{"compound": "freestanding (001)-oriented ZrO₂ thin film 6 cation layers thick, cut from the ferroelectric orthorhombic Pca2_1 phase", "system": "polar axis c, 1×2 cell, with 2 × (OH⁻ added on the positive face and H⁺ added on the negative face), doped with 2 In for Zr and 1 O vacancy per 53 Å² cell, dopants in the outermost cation layer at the polarization's positive face", "method": "r2SCAN on r2SCAN+rVV10 geometries", "remark": "the same calculation in r2SCAN+rVV10 missed its lab check; includes a lasting rearrangement of the host; includes a rearrangement of a face with the dopants in the middle", "segregation energy of In from the film's middle, negative if favorable [eV per In]": -0.135}